Simulation summary

formula	symmetry	case	method	ΔHf [eV per atom]	lab value
Cd₂HgSSe₂	Cmc2₁, #36	-	hybrid DFT (HSE06)	-0.60	-
CClCs₃O₃	Pnma, #62	-	r²SCAN+rVV10	-1.96	-
CsGaP	P2₁/c, #14	-	r²SCAN+rVV10	-0.45	-
Pb8Zr7SnO24	Pm-3m	-	r²SCANh	-2.52	-
Fe₃Ir₅	Cmmm, #65	-	DFT (r2SCAN)	-0.12	-
LaNaNi	Cmcm, #63	-	DFT (r2SCAN)	-0.13	-
Ag₈Hf₄NbO₃₂P₇	P1, #1	-	r²SCANh	-2.31	-
Ge₃PbS₄	Pm, #6	-	DFT (r2SCAN)	-0.34	-
PTiY	P4/nmm, #129	-	r²SCAN+rVV10	-1.25	-
P4O8	C2/c	-	r²SCAN+rVV10	-1.94	-
vysotskite (palladium monosulfide)	-	-	HSEsol	-0.58	formation enthalpy -75 kJ/mol, or -0.389 eV/atom
CdAlSbTe	Pmn21	-	HSE06+D3	-0.32	-
Ac₃Au₁₁	Immm, #71	-	r²SCAN+rVV10	-0.66	-
thiospinel CuPt₂S₄	-	treated as non-magnetic	hybrid DFT (HSE06)	-0.37	-
AuCu₇In₈S₁₆	I-4, #82	treated as non-magnetic	r²SCANh	-0.65	-
FeB-type TiSi	Pnma	-	DFT (LDA)	-0.85	formation enthalpy -39.2 kcal/mol, or -0.85 eV/atom (orthorhombic)
CuPdZr	I4mm, #107	-	r²SCAN+rVV10	-0.50	-
CoFe₄	C2/m, #12	-	DFT (r2SCAN)	-0.10	-
BiInS₂	R-3m, #166	-	hybrid DFT (HSE06)	-0.33	-
Ru₄Sc₁₁	Fm-3m, #225	-	DFT (r2SCAN)	-0.41	-
FN₃₀V₄₈	R-3, #148	treated as non-magnetic	DFT (r2SCAN)	-1.13	-
CsNdTe₂	R-3m, #166	-	r²SCAN+rVV10	-1.69	-
Al₁₆Hf₆Ni₇	Fm-3m, #225	-	DFT (r2SCAN)	-0.65	-
TbMgAg	P-62m	-	DFT (r2SCAN)	-0.29	-